Simulation summary

## ZnS2C2O6F6 [R-3], sheet, 1 layer
MVS results
ionization energy: 8.32 eV

## Lu<sub>2</sub>ZrO<sub>5</sub> (001) [Cmcm, #63], film thickness 10.7 Å
r2SCAN+D3(BJ)-ATM results
ionization energy: 4.75 eV

## YNbO<sub>4</sub> (010) [P2/c, #13], film thickness 16.2 Å
HSEsol results
ionization energy: 8.20 eV

## Cu2HfS3 [P21/m], (100) surface, 18.1 Å film
r²SCAN results
ionization energy: 5.06 eV

## Mg<sub>2</sub>Al<sub>2</sub>Se<sub>3</sub>Te<sub>2</sub> [P-3m1, #164], sheet, 2-layer
GAM results
ionization energy: 4.91 eV

## In<sub>2</sub>AlNAs<sub>2</sub> (11-20) [P3m1, #156], film thickness 7.9 Å
r2SCAN+D3(BJ)-ATM results
ionization energy: 5.28 eV

## zinc-blende InP [F-43m], (110) surface, 6.2 Å film
GGA-PBEsol results
ionization energy: 5.22 eV
measured: ionisation energy = 5.69 eV (zincblende, (110) face, 300 K, photoemission)

## SrHgO2, (11-20) film, about 12 Å thick, with Cd for the outermost Hg
GGA-PBEsol results
ionization energy: 4.49 eV

## rock-salt PbTe (110) [Fm-3m, #225], film thickness 13.7 Å
r2SCAN+rVV10 results
ionization energy: 4.95 eV
measured: PbTe (Fm-3m): ionisation energy = 5 eV (sum of gap and electron affinity)

## Cs<sub>2</sub>CaI<sub>4</sub> (100) [I4/mmm, #139], film thickness 6.0 Å
HSE06 results
ionization energy: 6.36 eV

## PtSe<sub>2</sub>Br<sub>2</sub> [C2/m, #12], sheet, 2-layer
HLE17 results
ionization energy: 7.64 eV

## Al<sub>5</sub>NAs<sub>4</sub> (010) [Cm, #8], film thickness 5.8 Å
r²SCAN results
ionization energy: 5.50 eV

## CaC4O4 [I41/amd], (110) surface, 7.3 Å film
HISS results
ionization energy: 8.65 eV

## Rb<sub>2</sub>Si<sub>2</sub>Se<sub>5</sub> (100) [C2/c, #15], film thickness 7.9 Å
GGA-PBEsol results
ionization energy: 5.06 eV

## Ba<sub>2</sub>AuP (110) [Fm-3m, #225], film thickness 8.3 Å
GGA-PBEsol results
ionization energy: 3.00 eV

## CaSiN2 [I-42d], (110) surface, 5.5 Å film
HSE06 results
ionization energy: 4.84 eV

## YNiF<sub>5</sub> (100) [C2/c, #15], film thickness 8.1 Å
LDA+U results
remark: not the ground state
ionization energy: 8.21 eV

## GeS, sheet
LDA results
remark: doubtful
ionization energy: 6.71 eV

## SrWO4, (010) film, about 12 Å thick (on the ordered crystal's own axes)
r²SCAN results
ionization energy: 7.03 eV

## ordered Mg<sub>0.4</sub>Cd<sub>0.6</sub>Te (100) [Imm2, #44], film thickness 9.2 Å
r²SCAN results
ionization energy: 5.81 eV

## scheelite ScVO<sub>4</sub> (101), film thickness 4.4 Å
HISS results
ionization energy: 9.05 eV

## ordered GaP<sub>0.2</sub>Sb<sub>0.8</sub> (100) [Imm2, #44], film thickness 6.3 Å
HSE06 results
ionization energy: 5.13 eV

## Cs<sub>2</sub>KI<sub>3</sub> (11-20) [P-3m1, #164], film thickness 10.5 Å
r²SCAN results
ionization energy: 5.45 eV

## In4GaP4Sb [Imm2], (100) surface, 8.4 Å film
GGA-PBEsol results
ionization energy: 4.60 eV